Computed values

Ca4CuAg3Te4F4 (I-42m, #121) was studied in SOGGA (remark: doubtful: it includes the strain energy of another functional's geometry), where its ΔE_mix vs. P4/nmm CaCuTeF and P4/nmm CaAgTeF equals 10.22 meV/atom.
Ca2CuAgTe2F2 (P-4m2, #115) was studied in LAK (remark: doubtful: it includes the strain energy of another functional's geometry), where its ΔE_mix vs. P4/nmm CaCuTeF and P4/nmm CaAgTeF equals 25.74 meV/atom.